Simulation summary

1. Tl₂VCS (112̄0) in P6̄m2, hexagonal, 3.4 Å thick: r2SCAN+rVV10 (remark: doubtful) magnetic moment 0.20 μB/atom
2. Sr₂TiFeO₆ in Fm3̄m, cubic, Ba dopant on a Sr site, site fraction 1/8: rVV10+U density of states within about 0.4 eV of the Fermi level 0.265 states/eV per atom, spin polarisation near the Fermi level 50.88 %, net spin moment of the cell 15.92 μB, largest spin moment on one atom 3.761 μB
3. double perovskite Ba₂MnMoO₆, Rb dopant on a Ba site, 12.5% Rb doping: GGA-PBEsol density of states within about 0.4 eV of the Fermi level 0.329 states/eV per atom, spin polarisation near the Fermi level 5.60 %, net spin moment of the cell 12.33 μB, largest spin moment on one atom 3.163 μB
4. SnGe (101̄0) in P6₃/mmc, hexagonal, 13.3 Å thick: GGA-PBEsol (remark: doubtful) density of states within about 0.2 eV of the Fermi level 0.450 states/eV per atom